A (0001)-oriented surface of Zr7N8 (P-3m1, trigonal) was studied in DFT (r2SCAN), where its E_surf equals 0.8 J m-2.

Within DFT (r2SCAN), a (110)-oriented surface of Ca4Ga6O13 (I-43m, cubic) is found to have an E_surf of 1.1 J m-2.

Within DFT (r2SCAN), Ca6FeCrN6 (Amm2, orthorhombic) is found to have a theoretical minimum direct band gap of 0.52 eV.

In2V3Cl8 (P63mc, hexagonal) was studied in r²SCAN+rVV10, where its ΔHf equals -1.5 eV/atom.

ScBe4C2N (R3m, rhombohedral) was studied in hybrid DFT (HSE06), where its theoretical Eg equals 1.3 eV.

The (001) surface of Mn2FeRh4Sb (P4/mmm) was studied in DFT (r2SCAN), where its E_surf equals 2.0 J m-2.

ZnAlPSe (R3m, rhombohedral) was studied in derived from HSE06, and from the study of doping limits (r²SCAN+rVV10, against HSE06's band edges), where its Fermi energy range ΔEF between the two doping limits equals 1.65 eV.

Within DFT (r2SCAN), ThFeCoAl (Pmma, orthorhombic) is found to have a calculated density of 8.57 g/cm3, an energy above the convex hull of competing phases of 55 meV atom⁻¹, an E_coh of 5.00 eV/atom and a DOS at the Fermi level of 0.61 per eV per atom.

Within DFT (r2SCAN), Sc5O2N3 (Immm, orthorhombic) is found to have a compression modulus of 200 GPa.

Y5AgZnBi (Fmmm, orthorhombic) was studied in DFT (r2SCAN), where its ΔHf equals -0.5 eV/atom.

Within DFT (LDA), a (201)-oriented surface of ordered Hf1.5Zr0.5O3 (Cmm2, orthorhombic) is found to have an E_surf of 1.9 J m-2.

Within r²SCAN+rVV10, GdAgMg8Hg22Te32 (Cm, monoclinic) is found to have a ΔHf of -0.4 eV/atom.

Within HSE06+D3, B3AsP2 (Cc, monoclinic) is found to have a cell volume per atom of 12 Å³/atom.

A (100)-oriented surface of InTiMo2O6 (Amm2, orthorhombic) was studied in DFT (r2SCAN), where its E_surf equals 0.1 J m-2.

La12Mo11O36 (P-1, triclinic) (ion: Cu, by: interstitial, directions: 1) was studied in r²SCAN+U (on a learned potential's structures, which DFT didn't relax again where its forces were small, with any size correction from that potential's own relaxations), where its diffusion barrier of interstitial copper along the most favourable path equals 3.42 eV.

Mg3Be8Al6GeSiN16 (P3m1, trigonal) was studied in DFT (r2SCAN), where its compression modulus equals 189 GPa.